First-principles data

Compound; Symmetry; Case; Method; Remark; Result
monoclinic Bi₄Fe₈O₁₉; P2/m; -; r²SCAN+U; -; formation energy -1.52 eV per atom
monoclinic Cu₃O₂(BO₃); P2₁/c; -; r²SCAN+U+rVV10; -; magnetic moment 0.00 μB per atom
AgHBrF; Cmc21; -; r²SCAN+rVV10; -; "shear modulus 5 GPa; Young's modulus 13 GPa"
tetragonal CaCu₉In₂(001) surface; P4/mbm; -; r2SCAN meta-GGA; -; work function 3.69 eV
Sn32GeS7F48; R3; -; r2SCAN meta-GGA; -; volume 19.5 Å³ per atom
tetragonal NaFe₁₀Co₁₂Bi₂; P4/mmm; -; r2SCAN meta-GGA; the magnetic order is undecided; "largest atomic moment 3.09 μB; magnetisation 1.70 T; size of the spin polarisation at Fermi level 15 %; lead of parallel spins over the best other order 2 meV per magnetic atom"
orthorhombic Sr₂HfO₄; Pbca; -; HSE06 hybrid DFT; -; "calculated least direct gap 5.77 eV; calculated band gap with spin-orbit coupling 5.67 eV; density 6.52 g/cm³; energy above competing phases 9 meV/atom"
trigonal Ti₂Au₂N; P3̄m1; -; r2SCAN meta-GGA; -; bulk modulus 165 GPa
trigonal MgGaS₂Cl; P3̄m1; -; r²SCAN+rVV10; -; "density 3.04 g/cm³; energy above competing phases 11 meV/atom; cohesive energy 3.88 eV/atom"
pyrochlore Y2Hf2O7; Fd-3m; (110) surface; r2SCAN meta-GGA; -; surface energy 1.45 J/m²
rhombohedral KSr₇As₃Te₃; R3; -; r²SCAN+rVV10; -; bulk modulus 36 GPa
HgIn2S4; R3m; (02-21) surface; r²SCAN+rVV10; -; surface energy 0.53 J/m²
RuSi; Pnma; (010) surface; r2SCAN meta-GGA; -; work function 4.54 eV
orthorhombic BaRh₅Sb₃; Cmcm; -; r²SCAN+rVV10; -; magnetic moment 0.00 μB per atom
rhombohedral Ti₂₅N₂₆; R3̄m; -; r2SCAN meta-GGA; -; "density 5.36 g/cm³; cohesive energy 6.62 eV/atom; states at Fermi level 0.41 per eV per atom"
monoclinic La₃GaHf₅Se₃S₁₀; C2/m; -; r2SCAN meta-GGA; -; "shear modulus 21 GPa; Young's modulus 55 GPa"
monoclinic CoNbO₄; P2/c; -; r2SCAN meta-GGA; -; magnetic moment 0.00 μB per atom
cubic WOsSi(110) surface; F4̄3m; -; r2SCAN meta-GGA; -; work function 4.71 eV
orthorhombic Mg₂ZnO₃; Pnma; ion: Mn2+, site: Mg; r²SCAN+U, scaled to measurement; -; energy of Mn²⁺'s emission from r2SCAN+U 1.73 eV
rhombohedral BiAlO₃; R3̄; -; r²SCAN+rVV10; -; formation energy -2.31 eV per atom
monoclinic BaSrBiInO₆; Pc; -; r2SCAN meta-GGA; -; magnetic moment 0.00 μB per atom
LaNi4Ru; Cmmm; (100) surface; r2SCAN meta-GGA; -; surface energy 1.90 J/m²
α-Na₂MoO₄; -; Tc(Mo) defect; the study of a defect in HSE06 (with r²SCAN+rVV10's lattice and size correction); -; "dopant donor level below the conduction-band bottom, by HSE06 2.94 eV; defect's acceptor level by HSE06, above the valence-band top 4.88 eV; defect's deepest level by HSE06, from the nearer band edge 2.94 eV"
rhombohedral ordered LuSb₀.₂₅As₀.₇₅; R3̄m; -; r²SCAN+rVV10; -; magnetic moment 0.00 μB per atom